Compound & Space group & Case & experiment & Theory & Bulk modulus B$_0$ [GPa] \\
\hline
Cd$_2$ZnSSe$_2$ & I$\bar{4}$m2 & - & - & DFT (PBE) & 51 \\
zinc(II) sulfide & P6$_2$22 & - & ZnS (phase not stated): bulk modulus = 77.1 GPa & rev-vdW-DF2 & 80 \\
TiTaNbN$_3$ & P3m1 & - & - & PET-OMAD-S (machine-learned potential) & 289 \\
B$_4$AlNAs$_4$ & R3m & - & - & GFN1-xTB (tight binding) & 145 \\
GaAl$_2$NAs$_2$ & P3m1 & - & - & PET-OMAD-S (machine-learned potential) & 86 \\
GeSSe & P2$_1$/m & - & - & PBE+D3(BJ) & 39 \\
ordered Ta$_{0.25}$Nb$_{0.75}$As$_{0.5}$Sb$_{0.5}$ & Cm & - & - & PET-OMAD-S (machine-learned potential) & 147 \\
Li$_2$TlPb & Fm$\bar{3}$m & in the Li$_2$CdPb lattice & - & PET-OMat-S (machine-learned potential) & 39 \\
Co$_2$CS & Pmn2$_1$ & - & - & PET-OMat-S (machine-learned potential) & 163 \\
ordered In$_{0.5}$Ga$_{0.5}$AlO$_3$ & R3 & - & - & DFT (PBEsol) & 206 \\
LaLuNb$_2$O$_8$ & C2 & - & - & SevenNet-l3i5 (machine-learned potential) & 121 \\
ordered ScGa$_{0.5}$Al$_{0.5}$O$_3$ & R3 & - & - & MACE-MPA-0 (machine-learned potential) & 183 \\